[r2SCAN] non-crystalline Ga-Zn oxide of metal composition Ga:Zn = 5:1, O atom (bonded to 2 Ga and 1 Zn; 3.53 Å from the defect) at an O vacancy (charge 0; the missing O was bonded to 3 Ga; nearest metals Ga at 1.2 Å, Ga at 1.7 Å, Ga at 2.6 Å, Ga at 3.1 Å and Ga at 3.1 Å) (remark: such values missed their lab check; a learned potential made the glass; includes a lasting rearrangement of the glass): nuclear quadrupole coupling constant C_Q of ¹⁷O = 5.36 MHz, ηQ = 0.73